crystal & case & method & remark & stable charge state at the VBM of Si0.75Ge0.25 [e] & stable charge state for the Fermi level at the Si0.75Ge0.25 conduction band minimum [e] \\
\hline
C on Si's site with added H near the interface of SiO2 on Si0.75Ge0.25(001) strained to Si & 3.5 Å into the Si0.75Ge0.25 from interface 1 & HISS & one site in one model; shallow levels aren't counted & 1 & -1 \\